{"compound": "MoBiO4", "space_group": "C2/c, no. 15", "method": "r²SCAN+rVV10", "maximum local magnetic moment [μB]": 0.49, "net magnetization [T]": 0.13, "modulus of the electron spin polarization P(EF) [%]": 80, "ferromagnetic stabilization energy relative to the lowest competing magnetic order [meV per magnetic atom]": 5}
{"compound": "FeLiSiO4", "space_group": "C222_1, no. 20", "method": "r2SCAN meta-GGA", "maximum local magnetic moment [μB]": 3.75, "net magnetization [T]": 0.00, "ferromagnetic stabilization energy relative to the lowest competing magnetic order [meV per magnetic atom]": -7}
{"compound": "Rb2KNaTc2O3(PO4)2", "space_group": "R3", "method": "HSE06 hybrid DFT", "maximum local magnetic moment [μB]": 1.38, "net magnetization [T]": 0.00, "ferromagnetic stabilization energy relative to the lowest competing magnetic order [meV per magnetic atom]": -379}
{"compound": "Ti5Ba2LiO13", "space_group": "Cm, no. 8", "method": "r²SCAN+U", "remark": "the magnetic order is undecided", "maximum local magnetic moment [μB]": 0.47, "net magnetization [T]": 0.04, "ferromagnetic stabilization energy relative to the lowest competing magnetic order [meV per magnetic atom]": 0.0}
{"compound": "Sn4CrTi2", "space_group": "P-1, no. 2", "method": "r2SCAN meta-GGA", "maximum local magnetic moment [μB]": 3.41, "net magnetization [T]": 0.00, "modulus of the electron spin polarization P(EF) [%]": 2, "ferromagnetic stabilization energy relative to the lowest competing magnetic order [meV per magnetic atom]": -202}
{"compound": "CuSrSb2O5", "space_group": "P-1, no. 2", "method": "r2SCAN meta-GGA", "maximum local magnetic moment [μB]": 0.63, "net magnetization [T]": 0.00, "ferromagnetic stabilization energy relative to the lowest competing magnetic order [meV per magnetic atom]": -4}
{"compound": "Zn5Ta3Ba", "space_group": "P-3m1, no. 164", "method": "r2SCAN meta-GGA", "remark": "the magnetic order is undecided", "maximum local magnetic moment [μB]": 0.07, "net magnetization [T]": 0.02, "modulus of the electron spin polarization P(EF) [%]": 6}
{"compound": "Ga2Sc3", "space_group": "I4/mmm, no. 139", "method": "r2SCAN meta-GGA", "remark": "the magnetic order is undecided", "maximum local magnetic moment [μB]": 0.42, "net magnetization [T]": 0.18, "modulus of the electron spin polarization P(EF) [%]": 14, "ferromagnetic stabilization energy relative to the lowest competing magnetic order [meV per magnetic atom]": 1}
{"compound": "NiCu3O6", "space_group": "C2, no. 5", "method": "r²SCAN+U", "maximum local magnetic moment [μB]": 1.46, "net magnetization [T]": 0.00}
{"compound": "Ta4TiSe5S3", "space_group": "P6_3mc, no. 186", "method": "r²SCAN+rVV10", "remark": "the magnetic order is undecided", "maximum local magnetic moment [μB]": 0.65, "net magnetization [T]": 0.00, "modulus of the electron spin polarization P(EF) [%]": 0.00}
{"compound": "TiCaP2O6", "space_group": "P1, no. 1", "method": "r²SCAN+U", "maximum local magnetic moment [μB]": 0.62, "net magnetization [T]": 0.00, "ferromagnetic stabilization energy relative to the lowest competing magnetic order [meV per magnetic atom]": -4}
{"compound": "Ni2BaSiO6", "space_group": "P2_1/m, no. 11", "method": "r²SCAN+U", "remark": "the magnetic order is undecided", "maximum local magnetic moment [μB]": 1.63, "net magnetization [T]": 0.09, "ferromagnetic stabilization energy relative to the lowest competing magnetic order [meV per magnetic atom]": -35}
{"compound": "Tb2Mo2Fe15", "space_group": "R-3m", "method": "r2SCAN meta-GGA", "remark": "4f moments left out", "maximum local magnetic moment [μB]": 2.86, "net magnetization [T]": 1.58, "modulus of the electron spin polarization P(EF) [%]": 36, "ferromagnetic stabilization energy relative to the lowest competing magnetic order [meV per magnetic atom]": 117}
{"compound": "Ni3CoSi2", "space_group": "Pmn2_1, no. 31", "method": "r2SCAN meta-GGA", "remark": "the magnetic order is undecided", "maximum local magnetic moment [μB]": 0.42, "net magnetization [T]": 0.00, "modulus of the electron spin polarization P(EF) [%]": 0.00, "ferromagnetic stabilization energy relative to the lowest competing magnetic order [meV per magnetic atom]": -2}
{"compound": "MnMoSb2", "space_group": "P6_3/m, no. 176", "method": "r²SCAN+rVV10", "maximum local magnetic moment [μB]": 4.11, "net magnetization [T]": 0.00, "modulus of the electron spin polarization P(EF) [%]": 0.00, "ferromagnetic stabilization energy relative to the lowest competing magnetic order [meV per magnetic atom]": -24}
{"compound": "NiCo3", "space_group": "P6_3/mmc, no. 194", "method": "r2SCAN meta-GGA", "maximum local magnetic moment [μB]": 1.94, "net magnetization [T]": 1.67, "modulus of the electron spin polarization P(EF) [%]": 48, "ferromagnetic stabilization energy relative to the lowest competing magnetic order [meV per magnetic atom]": 122}
{"compound": "NiFe4Ac4Ge7", "space_group": "Cm, no. 8", "method": "r2SCAN meta-GGA", "remark": "the magnetic order is undecided", "maximum local magnetic moment [μB]": 2.83, "net magnetization [T]": 0.36, "modulus of the electron spin polarization P(EF) [%]": 7, "ferromagnetic stabilization energy relative to the lowest competing magnetic order [meV per magnetic atom]": 1}
{"compound": "GaMn", "space_group": "P2_1, no. 4", "method": "r2SCAN meta-GGA", "maximum local magnetic moment [μB]": 3.52, "net magnetization [T]": 0.00, "modulus of the electron spin polarization P(EF) [%]": 0.00, "ferromagnetic stabilization energy relative to the lowest competing magnetic order [meV per magnetic atom]": -39.5, "measured": "GaMn (L1_0, P4/mmm): saturation magnetisation 0.78 T"}
{"compound": "Ga3V10Ti2Sb", "space_group": "Pmmm, no. 47", "method": "r2SCAN meta-GGA", "maximum local magnetic moment [μB]": 1.43, "net magnetization [T]": 0.00, "modulus of the electron spin polarization P(EF) [%]": 0.00}
{"compound": "Li2Cu2O3", "space_group": "Ama2", "method": "r2SCAN meta-GGA", "remark": "the magnetic order is undecided", "maximum local magnetic moment [μB]": 0.47, "net magnetization [T]": 0.10, "modulus of the electron spin polarization P(EF) [%]": 70, "ferromagnetic stabilization energy relative to the lowest competing magnetic order [meV per magnetic atom]": 0.0}
{"compound": "GaCo2F7", "space_group": "P2_1/c, no. 14", "method": "r²SCAN+U", "maximum local magnetic moment [μB]": 2.64, "net magnetization [T]": 0.00, "ferromagnetic stabilization energy relative to the lowest competing magnetic order [meV per magnetic atom]": -6}
{"compound": "VMgO2", "space_group": "R-3m, no. 166", "method": "r2SCAN meta-GGA", "maximum local magnetic moment [μB]": 2.08, "net magnetization [T]": 0.00, "ferromagnetic stabilization energy relative to the lowest competing magnetic order [meV per magnetic atom]": -343}
{"compound": "SnMnCr3V", "space_group": "P3m1, no. 156", "method": "r2SCAN meta-GGA", "maximum local magnetic moment [μB]": 3.61, "net magnetization [T]": 0.26, "modulus of the electron spin polarization P(EF) [%]": 2}
{"compound": "Mn3SrO4", "space_group": "I-42m, no. 121", "method": "r²SCAN+U", "remark": "the magnetic order is undecided", "maximum local magnetic moment [μB]": 4.00, "net magnetization [T]": 0.00, "ferromagnetic stabilization energy relative to the lowest competing magnetic order [meV per magnetic atom]": -95}
{"compound": "V2OCl4", "space_group": "Pnna, no. 52", "method": "r²SCAN+U+rVV10", "maximum local magnetic moment [μB]": 1.55, "net magnetization [T]": 0.00, "ferromagnetic stabilization energy relative to the lowest competing magnetic order [meV per magnetic atom]": -12}
{"compound": "Ni5V4", "space_group": "I4/mmm, no. 139", "method": "r2SCAN meta-GGA", "maximum local magnetic moment [μB]": 0.62, "net magnetization [T]": 0.00, "modulus of the electron spin polarization P(EF) [%]": 0.00, "ferromagnetic stabilization energy relative to the lowest competing magnetic order [meV per magnetic atom]": -6}
{"compound": "Cr2Mn2Ir3Pt", "space_group": "P-4m2", "method": "r2SCAN meta-GGA", "maximum local magnetic moment [μB]": 3.47, "net magnetization [T]": 0.17, "modulus of the electron spin polarization P(EF) [%]": 24, "ferromagnetic stabilization energy relative to the lowest competing magnetic order [meV per magnetic atom]": -379}
{"compound": "CoC", "space_group": "P-3m1, no. 164", "method": "r²SCAN+rVV10", "remark": "the magnetic order is undecided", "maximum local magnetic moment [μB]": 1.96, "net magnetization [T]": 1.11, "modulus of the electron spin polarization P(EF) [%]": 58, "ferromagnetic stabilization energy relative to the lowest competing magnetic order [meV per magnetic atom]": 0.0}
{"compound": "Cr2SmSi2", "space_group": "I4/mmm, no. 139", "method": "DFT (PBEsol)", "remark": "4f moments left out", "maximum local magnetic moment [μB]": 1.82, "net magnetization [T]": 0.00, "modulus of the electron spin polarization P(EF) [%]": 0.00, "ferromagnetic stabilization energy relative to the lowest competing magnetic order [meV per magnetic atom]": -129}
{"compound": "LaV3SiBi", "space_group": "Amm2", "method": "r2SCAN meta-GGA", "remark": "the magnetic order is undecided", "maximum local magnetic moment [μB]": 1.70, "net magnetization [T]": 0.07, "modulus of the electron spin polarization P(EF) [%]": 2, "ferromagnetic stabilization energy relative to the lowest competing magnetic order [meV per magnetic atom]": -3}
{"compound": "V2S3", "space_group": "C2/c, no. 15", "method": "r2SCAN meta-GGA", "maximum local magnetic moment [μB]": 1.78, "net magnetization [T]": 0.54, "modulus of the electron spin polarization P(EF) [%]": 100, "ferromagnetic stabilization energy relative to the lowest competing magnetic order [meV per magnetic atom]": 38}
{"compound": "KFe5Ti5F36", "space_group": "P2/m", "method": "r²SCAN+U", "remark": "the magnetic order is undecided", "maximum local magnetic moment [μB]": 4.08, "net magnetization [T]": 0.08, "ferromagnetic stabilization energy relative to the lowest competing magnetic order [meV per magnetic atom]": -45}